| Formula | Space group | Case | Functional | Result |
|---|---|---|---|---|
| Ni2 Pd1 Sc3 (101) surface | P4/mmm | 12.0 Å slab | r2SCAN meta-GGA | mean density of states in a window of roughly ±0.2 eV centred on EF 0.699 states/eV per atom |
| C4 Hf5 N1 (100) surface | C2/m | 4.7 Å slab | HISS | work function 4.44 eV |